[the study of adsorption in HSE06+D4 (starting from r²SCAN's structures)] DyIr3B2 (P6/mmm, hexagonal), (11-21) facet: energy of adsorption of hydrogen from D4-corrected HSE06 = -1.00 eV, energy of adsorption of sulfur from D4-corrected HSE06 = -2.57 eV, E_ads(H) − E_ads(S) (HSE06+D4) = 1.57 eV
[the study of adsorption in HSE06+D4 (starting from r²SCAN's structures)] NbRh3Al2 (P-3m1, trigonal), (0001) facet (remark: at this coverage): energy of adsorption of hydrogen from D4-corrected HSE06 = -0.14 eV, E_ads(H) − E_ads(S) (HSE06+D4) = 1.29 eV
[the study of adsorption in HSE06+D4 (starting from r²SCAN's structures)] MgTi3N (Pm-3m, cubic), (100) facet: energy of adsorption of hydrogen from D4-corrected HSE06 = -1.06 eV
[the study of adsorption in HSE06+D4 (starting from r²SCAN's structures)] ScHfN2 (R-3m, rhombohedral), (10-14) facet: energy of adsorption of hydrogen from D4-corrected HSE06 = -0.27 eV, energy of adsorption of chlorine from D4-corrected HSE06 = -2.39 eV, E_ads(H) − E_ads(Cl) (HSE06+D4) = 2.12 eV